Computed values

compound; symmetry; system; method; remark; result
clean 2×1-reconstructed Si(001) surface; -; band of the antisymmetric Si-H stretch of SiH2 bonded to C and Ge (one mode per cell) at the reacting site after the step SiH3CH3(g) → SiH2CH3* + H* (at neighbouring atoms of two dimers in one row (bare Si and bare Ge)), A_cell = 2.4 nm²; r2SCAN+rVV10; the product may have lower forms; "harmonic wavenumber 2214 cm-1; anharmonic wavenumber (Morse estimate) 2138 cm-1; harmonic wavenumber with D in place of H 1600 cm-1"
GaN(0001) surface with 75% of the surface Ga sites terminated by OH and 25% by H2O; -; band of the O-H stretch of OH bonded to Ga (3 modes per cell), A_cell = 1.0 nm²; r2SCAN+rVV10; the slab has an unscreened polarization field; "harmonic wavenumber (intensity-weighted mean) 3761 cm-1; anharmonic wavenumber (Morse estimate) 3573 cm-1; harmonic wavenumber with D in place of H 2737 cm-1"
monoclinic ZrHfO4; Pc; H–Si complex (H_i–Si_Hf), polar orthorhombic phase, Hf and Zr in alternate (001) planes, charge +1, C1 symmetry, local vibrational mode: the highest of 2, mainly a stretch of O-H; r2SCAN meta-GGA; the structure may be metastable in r2SCAN; "harmonic wavenumber 3516 cm-1; harmonic wavenumber (D in place of the defect's H) 2556 cm-1; harmonic wavenumber (¹⁸O in place of ¹⁶O at an O 0.98 Å from the defect's H) 3505 cm-1"
gaseous Mn(OH)⁺; -; sextet, cation of: hydroxomanganese; ωB97X-D3(BJ); -; "harmonic wavenumber (mode 1 of 3 in ascending order) 238 cm-1; harmonic wavenumber (mode 2 of 3 in ascending order) 809 cm-1; harmonic wavenumber (mode 3 of 3 in ascending order) 3926 cm-1"
Ge; -; H–N complex (H_i–N_Ge), at the measured lattice, charge 0, C3v symmetry, local vibrational mode: the 3rd highest of 4; DFT (PBEsol); -; harmonic wavenumber (64-site cell, one k-point) 413 cm-1
hydroxylated monoclinic HfO2(-111), with 2.3 terminal OH and 2.3 bridging OH per nm²; -; "band of the C-C stretch of CH3 bonded to C (mixed with the skeletal bend at Zn bonded to C and two O; one mode per cell) at the reacting site after the step O-H* + ZnEt2 → O-ZnEt* + C2H6, 1.3 nm² cell"; r2SCAN+rVV10; "such values missed their lab check in r2SCAN+rVV10; the product may have lower forms"; "harmonic wavenumber 993 cm-1; harmonic wavenumber with D in place of H 866 cm-1"
gaseous InClI2; -; name: chlorodiiodoindium; ωB97X-D3(BJ); -; "harmonic wavenumber (mode 1 of 6 in ascending order) 52 cm-1; harmonic wavenumber (mode 2 of 6 in ascending order) 78 cm-1; harmonic wavenumber (mode 3 of 6 in ascending order) 81 cm-1; harmonic wavenumber (mode 4 of 6 in ascending order) 194 cm-1; harmonic wavenumber (mode 5 of 6 in ascending order) 263 cm-1; harmonic wavenumber (mode 6 of 6 in ascending order) 389 cm-1"
m-ZrO2; -; H–C complex (H_i–C_O), charge +3, at a 3-fold site of O, C1 symmetry, local vibrational mode: the 5th highest of 5, mainly a stretch of O-C; r2SCAN meta-GGA; its lab check passed, but had no case like this; "harmonic wavenumber 869 cm-1; harmonic wavenumber (D in place of the defect's H) 837 cm-1; harmonic wavenumber (¹³C in place of ¹²C at the defect's C) 850 cm-1; harmonic wavenumber (¹⁸O in place of ¹⁶O at an O 1.46 Å from the defect's C) 856 cm-1"
gaseous YCl2Br; -; name: bromodichloroyttrium; ωB97X-D3(BJ); -; "harmonic wavenumber (mode 1 of 6 in ascending order) 44 cm-1; harmonic wavenumber (mode 2 of 6 in ascending order) 64 cm-1; harmonic wavenumber (mode 3 of 6 in ascending order) 78 cm-1; harmonic wavenumber (mode 4 of 6 in ascending order) 264 cm-1; harmonic wavenumber (mode 5 of 6 in ascending order) 373 cm-1; harmonic wavenumber (mode 6 of 6 in ascending order) 397 cm-1"
hydroxylated (10-10)-oriented wurtzite ZnO surface with 3.0 × 10¹⁴ terminal OH, 3.0 × 10¹⁴ bridging OH and 3.0 × 10¹⁴ H2O per cm²; -; "band of the wag of OH2 bonded to Zn (mixed with the rock of OH2 bonded to Zn; 4 modes per cell), A_cell = 1.3 nm²"; rev-vdW-DF2; such values missed their lab check in r2SCAN+rVV10; harmonic wavenumber (intensity-weighted mean) 1043 cm-1
AlN(0001), with NH2 on three in four of the top Al atoms and NH3 on the rest; -; "band of the N-H stretch of hydrogen-bonded NH3 bonded to Al (the higher in wavenumber of 2 such; 3 modes per cell), 1.0 nm² cell"; r2SCAN+rVV10; the slab has an unscreened polarization field; "harmonic wavenumber (intensity-weighted mean) 3217 cm-1; harmonic wavenumber with D in place of H 2347 cm-1"
amorphous SiO2 with 4.1 OH/nm²; -; "band of the rock of CH3 bonded to C (mixed with the C-C stretch of CH2 bonded to C and Si; wag of CH2 bonded to C and Si; the higher in wavenumber of 2 such; one mode per cell) at the reacting site after the step O-H* + Si(nPr)Cl3 → O-Si(nPr)Cl2* + HCl, A_cell = 1.5 nm²"; rev-vdW-DF2; "such values missed their lab check in r2SCAN+rVV10; one small patch, and a learned potential made the glass; the product may have lower forms"; harmonic wavenumber 1051 cm-1
NH2/NH-terminated β-Si3N4(0001) (6.0 NH2 nm⁻², 6.0 NH nm⁻²); -; band of the symmetric N-H stretch of weakly hydrogen-bonded NH2 bonded to Si (2 modes per cell) at the reacting site before the step N-H* + SiMe3Cl → N-SiMe2Cl* + CH4, A_cell = 1.5 nm²; rev-vdW-DF2; such values missed their lab check in r2SCAN+rVV10; harmonic wavenumber (intensity-weighted mean) 3392 cm-1
2H-WS2; P63/mmc; N–Cl complex (N_S–Cl_S), 2H polytype, at the measured lattice, charge 0, C3v symmetry, local vibrational mode: the highest of 3, 2-fold degenerate; HSE06 hybrid DFT; -; harmonic wavenumber 635 cm-1
hydroxylated (111) facet of bixbyite-structured In2O3 with 3.4 bridged OH groups/nm²; -; band of the symmetric Si-C stretch of CH3 bonded to Si (one mode per cell) at the reacting site after the step O-H* + SiMe3(NMe2) → O-SiMe3* + HNMe2, A_cell = 1.8 nm²; rev-vdW-DF2; "such values missed their lab check in r2SCAN+rVV10; the product may have lower forms"; harmonic wavenumber 594 cm-1
chlorinated α-Al2O3(0001), with 5.1 terminal Cl and 5.1 bridging OH per nm²; -; "band of the antisymmetric Al-O stretch of OH bonded to three Al (mixed with the skeletal bend at OH bonded to three Al; motion of the slab's own bonds; 7 modes per cell), A_cell = 1.4 nm²"; rev-vdW-DF2; such values missed their lab check in r2SCAN+rVV10; harmonic wavenumber (intensity-weighted mean) 633 cm-1